Calculated properties

Crystal & Symmetry & Functional & Optical absorption per unit volume of a small spherical particle in water between 400 and 700 nm [μm²/μm³] & Optical absorption per unit volume of a small spherical particle in water between 700 and 1350 nm [μm²/μm³] \\
\hline
SrRuRhP$_2$ & No. 119 & r²SCAN & 17 & 6.3 \\